+2% strained surface of HO–Si(NH)(O)–CH2–Si–H dimers / r2SCAN ΔSCF with a full core hole / O 1s CLS 0.54 eV / Si 2p binding energy shift of the left atom 2.65 eV
H3C–Si–O–Si–NH2 surface dimer / r2SCAN ΔSCF with a full core hole / O 1s CLS -0.86 eV / Si 2p binding energy shift of the left atom 1.14 eV
H–Si–O–Si(O)(O)–OH dimer structure / VASP (PBE, half hole) / O 1s CLS 1.26 eV / Si 2p binding energy shift of the left atom 1.33 eV / Si 2p binding energy shift of the right atom 3.97 eV
Cl–Si(O)(O)–O–Si(NH)–H dimers at +1% strain / VASP (PBE, half hole) / O 1s CLS -0.30 eV / Si 2p binding energy shift of the right atom 1.28 eV
Si–O–Si dimer with H2N– on the left Si atom and –H on the right / Quantum ESPRESSO (PBE, equivalent core) / O 1s CLS -0.67 eV / Si 2p binding energy shift of the left atom 1.57 eV
H2N-Si-Si-OH dimer structure / VASP (PBE, initial state) / O 1s CLS 0.21 eV / Si 2p binding energy shift of the left atom 0.26 eV
Cl–Si–O–Si–H dimer structure / VASP (PBE, half hole) / O 1s CLS -1.05 eV / Si 2p binding energy shift of the left atom 1.70 eV
H3CO-Si-O-Si(CH2)-NH2 dimer structure at a strain of +2% / r2SCAN ΔSCF with a full core hole / O 1s CLS 0.15 eV / Si 2p binding energy shift of the right atom 1.47 eV
H–Si–NH–Si(O)(O)–F dimer model subjected to −1% strain / Quantum ESPRESSO (PBE, equivalent core) / O 1s CLS 0.06 eV / Si 2p binding energy shift of the right atom 4.22 eV
dimerized H3C–Si(O)(O)–Si–OCH3 surface strained by +1% / VASP (PBE, half hole) / O 1s CLS -0.07 eV / Si 2p binding energy shift of the left atom 2.21 eV
H–Si–O–Si(O)(O)–OCH3 dimers / VASP (PBE, half hole) / O 1s CLS 0.99 eV / Si 2p binding energy shift of the left atom 1.34 eV / Si 2p binding energy shift of the right atom 3.89 eV
HO–Si–NH–Si(O)–NH2 dimers at −1% strain / r2SCAN ΔSCF with a full core hole / O 1s CLS -0.20 eV / N 1s CLS 0.08 eV / Si 2p binding energy shift of the left atom 1.34 eV / Si 2p binding energy shift of the right atom 1.70 eV
HO–Si–S–Si(O)(O)–SH dimers at +0.5% strain / VASP (PBE, half hole) / O 1s CLS -0.35 eV / Si 2p binding energy shift of the right atom 3.17 eV
H3C–Si(O)(O)–O–Si–SH dimers at +1% strain / r2SCAN ΔSCF with a full core hole / O 1s CLS -0.59 eV / Si 2p binding energy shift of the left atom 2.85 eV / Si 2p binding energy shift of the right atom 1.48 eV
H3C–Si(O)–O–Si(O)(O)–NH2 dimer under +0.5% strain / VASP (PBE, initial state) / O 1s CLS -0.23 eV / Si 2p binding energy shift of the right atom 1.46 eV
O-bridged, F-terminated Si dimer (one F per Si atom) at a strain of +1% / VASP (PBE, initial state) / O 1s CLS -0.26 eV / Si 2p binding energy shift of the right atom 1.01 eV